Simulation summary

Formula	Method	Adsorbate C–H bond length [angstrom]	Adsorbate C–Si bond length [angstrom]	Maximum Si–F bond distance in the adsorbate [angstrom]
SiF3CH3 adsorbed on Si-terminated ZrSi2(021) (axes c < a < b)	rev-vdW-DF2	1.10	1.83	1.60